Simulation summary

| Crystal | Symmetry | Functional | Remark | Result |
|---|---|---|---|---|
| KZnF₃ (110)/Si (100) interface, lattice match 4 | - | r²SCAN+rVV10 | - | shortest nearest-neighbor distance across the interface 1.77 angstrom |
| amorphous SiO₂/HfO₂ with a mixed-oxide dipole layer (50% Dy, 50% Pb) | - | r2SCAN | a learned potential made the glass | ΔV_T -0.654 V; added thickness 2.80 angstrom; ΔE per cation vs. crystalline oxide -0.234 eV |
| LaOCl/SbI₃ van der Waals heterostructure | - | r²SCAN+rVV10 | - | interlayer binding energy per unit area 9.42 meV Å⁻²; interlayer spacing 3.51 angstrom; interfacial dipole step ΔV -0.0260 eV |
| Sn (100)/Sr-ended SrZrO₃ (101) interface | - | r²SCAN+rVV10 with HSE06 band edges | - | n-SBH 1.53 eV |
| CoAl (110)/Ti-ended Ti₂SC (0001) interface | - | r²SCAN+rVV10 | - | work of separation (WoS) 4.50 J m-2; work of adhesion (capped at twice the metal surface energy) 4.50 J m-2; Young–Dupré contact angle 46.8 degrees; interfacial separation 2.27 angstrom |
| AlP (110)/Si₃Ge (112) [diamond structure (110)] interface | - | r²SCAN+rVV10 | - | work of interfacial separation 2.64 J m-2; shortest nearest-neighbor distance across the interface 2.29 angstrom; interface dipole barrier -0.353 eV |
| Nb₃Pt (100)/YGe (001) interface | - | r²SCAN+rVV10 | - | work of interfacial separation 2.95 J m-2; shortest nearest-neighbor distance across the interface 2.44 angstrom; CPD 1.11 eV |
| SiSe₂ (110)/BaZnF₄ (010) interface | - | r²SCAN+rVV10 | - | work of interfacial separation 0.219 J m-2; shortest nearest-neighbor distance across the interface 2.95 angstrom; interface dipole barrier -0.245 eV |
| Ba₂ZnAs₂ (110)/Rb₂Te (110) interface | - | r²SCAN+rVV10 with HSE06 band edges | - | VBO (Ba₂ZnAs₂ relative to Rb₂Te) 1.35 eV; CBO (Ba₂ZnAs₂ relative to Rb₂Te) -0.0542 eV |
| In0.0625Al0.75Ga0.1875N/In0.0625Al0.9375N on AlN(0001) | - | HSE06 + spin-orbit coupling | this method failed a lab check: barrier for holes | VBO (In₀.₀₆₂₅Al₀.₇₅Ga₀.₁₈₇₅N relative to In₀.₀₆₂₅Al₀.₉₃₇₅N) 0.241 eV |
| YPtSb (110)/CuInSe₂ (110) interface | - | r²SCAN+rVV10 with HSE06 band edges | - | VBO (YPtSb relative to CuInSe₂) 0.903 eV; CBO (YPtSb relative to CuInSe₂) 0.804 eV |
| AlOCl/SbI₃ van der Waals heterostructure | - | HSE06 with r²SCAN's spin-orbit shift | - | calculated E_g(SbI₃) 2.42 eV; calculated E_g(AlOCl) 7.51 eV |
| Re (0001)/ilmenite-type CaSnO₃ (0001) interface | - | r²SCAN+rVV10 | this method failed a lab check: work of separation | work of interfacial separation 0.801 J m-2 |
| TiTaSi | Fddd | r2SCAN | - | mean atomic volume 15.8 A^3/atom |
| MgZnSe2 | I-42d | HSE06 | - | smallest vertical energy difference, up to 5 eV, between the electron band and the next band near the conduction band edge in HSE06 0.93 eV |
| Fm-3m GdSb(100) on P-3m1 SrMg2N2(0001) | - | r²SCAN+rVV10 | - | shortest nearest-neighbor distance across the interface 2.35 angstrom; interface dipole barrier 1.93 eV |